DFT results

At the r²SCAN+rVV10 on r²SCAN geometries level, the recoil ejection of F from the surface of fluorinated m-HfO2(-111) slab with F coverage of 18.3 nm⁻² (kick along the outward normal to the F atom, which has 1 F-Hf bond to the surface and is outermost, 1.31 nm² cell at 0 K) (remark: not checked against measurements) shows a neutral F removal energy at frozen geometry of 7.22 eV.
According to RPBE on r²SCAN geometries, the recoil ejection of MoF from the surface of initially bare Mo(100), then modified (added F: 7.6 per nm²) (kick along the outward normal to the group MoF as a whole with ligands that it shared with its neighbours, which has 8 Mo-Mo and 1 F-Mo bonds to the surface and whose Mo lies 1.60 Å below the highest atom, 0.79 nm² cell at 0 K) (remark: the same calculation in r2SCAN missed its lab check on differences between elements' cohesive energies) has a neutral MoF removal energy at frozen geometry of 6.40 eV.
According to RPBE on r²SCAN geometries, the recoil ejection of SiCl from the surface of H-terminated Si0.5Ge0.5(100)-(2×1), one H per dimer atom, with Cl replacing H at 0.8 nm⁻² (kick along the outward normal to the group SiCl as a whole, which has 3 Si-Ge bonds to the surface and whose Si lies 1.94 Å below the highest atom, 1.22 nm² cell at 0 K) (remark: not checked against measurements) has a neutral SiCl removal energy at frozen geometry of 4.94 eV.